First-principles data

We ran r2SCAN+rVV10 on a single O adatom on bare InAs(110) (remark: this method missed its lab check on barriers; the saddle lies beneath the surface) and found that its surface migration energy by the hopping mechanism, second easiest direction is 1.735 eV.